Computed values

* Ca3Sr5N4Se (No. 8): r²SCAN+D3(BJ)-ATM (remark: doubtful: the cell and its end members may not have kept one structure) mixing enthalpy with respect to F-43m Ca8N4Se and F-43m Sr8N4Se -17.73 meV/atom